Computed values

Crystal, Space group, System, Functional, Result
Li₂AsPSe₄, P1, -, PW91, electron effective mass 0.34 electron masses
Hf₄ZrC₅, R3̄m, -, PET-OMat-S (machine-learned potential), formation energy -0.99 eV per atom
SnGe₂SiO₈, Pmmn, -, DFT-r2SCAN, hole mass (harmonic mean over directions) 1.356 m_e
LuYAl₂O₆, Imm2, -, DFT-PBE, lattice constant a 5.238 Å; lattice constant b 7.505 Å; lattice constant c 5.250 Å
Co₂NiSi₆, I4/mmm, -, MACE-MPA-0 (machine-learned potential), volume 13.1 Å³ per atom
Tl₆TaNbS₄Se₄, Cmm2, -, WC, hole mass (harmonic mean over directions) 0.616 m_e
Ti₃MoSi₂C₆, C2, -, r²SCAN+D3(BJ)-ATM, formation energy -0.07 eV per atom
Tl, P63/mmc, "(0001) surface, 5.6 Å film", DFT-r2SCAN, density of states within about 0.2 eV of the Fermi level 0.909 states/eV per atom